{"formula": "monoclinic TiSc2SiO7(0 1 0)", "sg": "Cm, No. 8", "case": "13.0 Å film", "xc": "SevenNet-0 (machine-learned potential)", "surface formation energy [J/m²]": 1.19}
{"formula": "tetragonal WSi2(1 0 1)", "case": "12.0 Å film", "xc": "LDA", "remark": "doubtful: it includes the strain energy of another functional's geometry", "surface formation energy [J/m²]": 2.49}